First-principles data

crystal; space group; system; method; remark; stable dopant charge state q (the only one) [e]
ordered In₀.₇₅Al₀.₂₅As; P-43m; B(Al), atomically ordered alloy; hybrid DFT (HSE06); -; 0.00
GaAs (gallium arsenide); -; In(Ga); DD-RSH-CAM; -; 0.00
3R-molybdenum disulfide; R3m; O(S), site 3a, first coordination shell 3 × Mo, average site–Mo distance 2.40 Å; DD-RSH-CAM; -; 0.00
Cu2O; Pn-3m; Ag on Cu's site; r²SCAN with HSE06 band edges; -; 0.00
tetragonal perovskite barium titanate; -; K(Ba); r²SCAN with HSE06 band edges; "the perfect host is probably unstable at 0 K; a further charge may be stable; this method missed its lab check"; -1
InAs (indium arsenide); -; Bi(As); DD-RSH-CAM; "a further charge may be stable; this method missed its lab check"; 0.00
α-silicon nitride; -; Kᵢ; r²SCAN with HSE06 band edges; "the carriers may be the host's own; a lower state may be missing; a further charge may be stable"; 1
alpha-germanium telluride; R3m; Ni(Ge); DD-RSH-CAM; this method missed its lab check; 0.00
zircon-type hafnium silicate; -; Kᵢ; r²SCAN with HSE06 band edges; "a lower state may be missing; the carriers may be the host's own; a further charge may be stable"; 1
GeSi3; P-4m2; C on Ge's site, an ordered alloy; r²SCAN with HSE06 band edges; this method missed its lab check; 0.00
α-SnO; P4/nmm; Mg on Sn's site; r²SCAN+rVV10 with HSE06 band edges; this method missed its lab check; 0.00
c-boron nitride; -; Ga(B); DD-RSH-CAM; -; 0.00